Q: What does ωB97X-D3(BJ) give for the pre-reaction complex of the gas-phase protolysis Ru(OH)Cl(CO)₃ + H₂O → Ru(OH)₂(CO)₃ + HCl (singlet)?
A: The ruthenium–chlorine distance for the bond that the reaction cleaves is 2.37 Å, the Mayer bond order of the Ru–Cl bond broken in the reaction is 0.85, the hydrogen–oxygen distance for the bond that the reaction cleaves is 0.97 Å, the Mayer bond order of the H–O bond broken in the reaction is 0.94, the Ru–O separation for the bond created by the reaction is 2.16 Å and the MBO(Ru–O) for the bond formed during the reaction is 0.44.